- HgPbSTe [No. 25]: r2SCAN meta-GGA E_f -0.3 eV atom⁻¹
- Mo3WTe8, sheet: PET-OMat-S (machine-learned potential) E_f -0.2 eV atom⁻¹